Computed values

With DFT (r2SCAN), we obtain for Cu2MnS4Si [I-42m, tetragonal] a formation energy from the elements of -0.71 eV per atom.
Calculations on AmCuRbS3 [Cmcm, orthorhombic] with r²SCAN+rVV10 yield a formation energy from the elements of -1.39 eV per atom.